First-principles data

formula & symmetry & case & theory & remark & surface formation energy [J m⁻²] \\
\hline
ZrTa2Fe3 & P4/mmm & (101) surface, 11.6 Å film & DFT-PBEsol & - & 2.90 \\
Mn2GaGe & I4mm & (110) surface, 3.8 Å film & DFT-r2SCAN & - & 1.11 \\
V$_3$Si$_2$ & P4/mbm & (100)-oriented surface, 12.6 Å thick film & DFT-r2SCAN & - & 2.76 \\
Ta2RuNiSi2 & R3m & (11-20) surface, 4.1 Å film & MACE-MPA-0 (machine-learned potential) & - & 1.97 \\
Ni$_2$GaGe$_2$ & Pmmn & (100)-oriented surface, 8.0 Å thick film & r2SCAN+rVV10 & - & 1.12 \\
GaAl$_2$PSb$_2$ & Imm2 & (100)-oriented surface, 8.4 Å thick film & r2SCAN+SOC & doubtful: it includes the strain energy of another functional's geometry & 0.64 \\
RaAg$_2$SnS$_4$ & I222 & (010)-oriented surface, 14.5 Å thick film & DFT-HSE06 & - & 0.21 \\
SrRuSi$_3$ & I4mm & (100)-oriented surface, 6.3 Å thick film & DFT-HSE06 & doubtful: it includes the strain energy of another functional's geometry & 1.05 \\
ZrNiCuAl & P$\bar{6}$m2 & (11$\bar{2}$0)-oriented surface, 10.3 Å thick film & DFT-r2SCAN & - & 2.06 \\
Cs$_2$K$_2$CdP$_2$ & R$\bar{3}$m & (11$\bar{2}$0)-oriented surface, 14.4 Å thick film & DFT-PBEsol & - & 0.26 \\
Mo$_2$Sb$_3$ & C2/m & (100)-oriented surface, 11.8 Å thick film & DFT-r2SCAN & - & 0.62 \\
Sc$_5$Ru$_4$In & P4/mmm & (101)-oriented surface, 9.4 Å thick film & r2SCAN+rVV10 & - & 2.34 \\
Ag$_9$Cu & P4/mmm & (101)-oriented surface, 11.3 Å thick film & BEEF-vdW & doubtful: it includes the strain energy of another functional's geometry & 0.93 \\
Cu$_3$Sn & I4/mmm & (100)-oriented surface, 3.8 Å thick film & r2SCAN+SOC & - & 1.06 \\
V$_8$Pt & I4/mmm & (101)-oriented surface, 5.7 Å thick film & DFT-r2SCAN & - & 2.90 \\
MgZnSe2 & Pmn21 & (100) surface, 4.1 Å film & DFT-HSE06 & - & 0.34 \\
CoNi3 & P4/mmm & (110) surface, 3.5 Å film & vdW-DF2 & doubtful: it includes the strain energy of another functional's geometry & 2.05 \\
Nb3Ru & Cmcm & (001) surface, 4.5 Å film & MS-B86bl & doubtful: it includes the strain energy of another functional's geometry & 2.46 \\
Y$_2$AuZn & Fm$\bar{3}$m & (110)-oriented surface, 10.0 Å thick film & PET-MAD-S 1.6 (machine-learned potential) & - & 1.08 \\
Zr$_2$S$_3$ & C2/m & (010)-oriented surface, 10.7 Å thick film & DFT-PBEsol & - & 0.78 \\
UGe$_3$ & Pm$\bar{3}$m & (111)-oriented surface, 4.8 Å thick film & DFT-HSE06 & doubtful: it includes the strain energy of another functional's geometry & 1.28 \\
VSnO4 & I41md & (110) surface, 9.2 Å film & DFT-PBEsol & doubtful & 0.76 \\
magnesium titanate & P$\bar{1}$ & (001)-oriented surface, 10.1 Å thick film & sX-LDA & doubtful: it includes the strain energy of another functional's geometry & 0.77 \\
Hf$_2$NiZnN & P4/nmm & (100)-oriented surface, 10.2 Å thick film & DFT-HSE06 & doubtful: it includes the strain energy of another functional's geometry & 1.63 \\